## tetragonal C14H6CoKN2O8 [#88]
r2SCAN+rVV10 results
electrons per atom (filled shells, O 2p): 4.7
band centre from the valence band top (filled shells, O 2p): -3.34 eV
electrons per atom (filled shells, N 2p): 3.4
band centre from the valence band top (filled shells, N 2p): -5.49 eV
electrons per atom (filled shells, H 1s): 0.7
band centre from the valence band top (filled shells, H 1s): -6.09 eV

## monoclinic Pt4Ni3Ti2 [#12]
r²SCAN results
electrons per atom (filled shells, Ti 3d): 2.8
band centre from the Fermi level (filled shells, Ti 3d): -2.70 eV
electrons per atom (filled shells, Ni 3d): 8.8
band centre from the Fermi level (filled shells, Ni 3d): -1.74 eV
electrons per atom (filled shells, Pt 5d): 8.9
band centre from the Fermi level (filled shells, Pt 5d): -3.98 eV

## Hf2RuIr [P4/mmm]
r²SCAN results
states at the Fermi level per eV per atom of its element (Hf 5d): 0.40
states at the Fermi level per eV per atom of its element (Ru 4d): 0.60
states at the Fermi level per eV per atom of its element (Ir 5d): 0.47

## monoclinic SrBr2O6 [#9]
r²SCAN results
energy above hull: 98 meV/atom
cohesive energy: 3.12 eV/atom
density: 3.97 g/cm³

## monoclinic InSbF4 [#14]
r2SCAN with spin–orbit coupling results
valence spin splitting: 0.00 meV
valence spin splitting coefficient α: 0.00 eV Å
conduction spin splitting: 0.00 meV
conduction spin splitting coefficient α: 0.00 eV Å

## BaMgS2 [P4/nmm]
r2SCAN+rVV10 results
volume: 25 Å³/atom

## monoclinic HgTlRbBr4 [#11]
r2SCAN+rVV10 results
mean Bader basin volume (Rb): 28.6 Å³
mean Bader basin volume (Tl): 31.9 Å³
mean Bader basin volume (Hg): 25.2 Å³
mean Bader basin volume (Br): 39.4 Å³

## LaY2Mg3 [P4/mmm]
r²SCAN results
interband ε2 (3 eV): 9.7
interband ε2 (5 eV): 5.9